With DFT-r2SCAN, we obtain for Ni5P2 [P63cm] a mean atomic volume of 10.6 Å3/atom.
Calculations on Au1 Ba3 O1 [C2/m, #12] with r2SCAN+rVV10 yield a mean atomic volume of 35.5 Å3/atom.
Calculations on K2 Li2 O4 Si1 [P$\bar{1}$, #2] with DFT-r2SCAN yield a mean atomic volume of 13.1 Å3/atom.
With DFT-r2SCAN, we obtain for VPd12Sb3 [P4/mmm] a mean atomic volume of 15.9 Å3/atom.
Calculations on Ga5 Rh1 [I4/mcm, #140] with DFT-r2SCAN yield a mean atomic volume of 16.7 Å3/atom.
With DFT-r2SCAN, we obtain for Al8 Ca3 Sc1 [P3m1, #156] a mean atomic volume of 20.4 Å3/atom.
With DFT-r2SCAN, we obtain for GdPdGe [Pmmn] a mean atomic volume of 19.8 Å3/atom.
With DFT-r2SCAN, we obtain for Al4 Ir1 Si2 Sr1 [P4/mmm, #123] a mean atomic volume of 18.5 Å3/atom.
Calculations on Fe1 Li4 N2 [P$\bar{1}$, #2] with DFT-r2SCAN yield a mean atomic volume of 12.0 Å3/atom.
Calculations on Ba2 Ga1 Sc1 Se5 [Cmc2$_1$, #36] with r2SCAN+rVV10 yield a mean atomic volume of 27.9 Å3/atom.
Calculations on La4PdN [C2/c] with DFT-r2SCAN yield a mean atomic volume of 27.6 Å3/atom.
Calculations on As1 Cs3 Ge1 Se5 [P2$_1$/c, #14] with r2SCAN+rVV10 yield a mean atomic volume of 35.1 Å3/atom.